DFT results

lead titanium oxide Pb5Ti5O14 (P1), (101) surface plane; r²SCAN+U+rVV10; surface energy σ: 1.1 J/m²
yttrium tin nitride Y4SnN3 (P6_3/mmc), (10-13) surface plane; r²SCAN+rVV10 (remark: perhaps lowered by a distortion); surface energy σ: 1.7 J/m²